Calculated properties

compound; symmetry; functional; 2p orbital population per F atom (occupied states); DOS-weighted average of E − E_VBM over occupied F 2p states [eV]
Rb2KScF6 (rubidium potassium scandium fluoride); P21/c; DFT (r2SCAN); 5.7; -0.74